Calculated properties

Compound; Case; Functional; Remark; Initial-state Ga 1s core-level binding energy shift relative to the Ga average in the defect-free film [eV]; Ga 1s binding energy shift in the initial-state approximation, relative to the same atom without the defect [eV]
amorphous indium gallium zinc oxide with an atomic ratio of In:Ga:Zn = 3:1:2; "Ga atom (bonded to 4 O; 3.51 Å from the defect) at an O vacancy (charge +2; the missing O was bonded to 4 In; nearest metals In at 2.3 Å, In at 2.4 Å, In at 2.5 Å, In at 2.6 Å and Ga at 3.5 Å)"; r²SCAN; "not checked against measurements; a learned potential made the glass; without the cell's charged background, about 0.2 eV higher per unit of positive charge; with the core hole its sign may differ"; 0.22; 0.21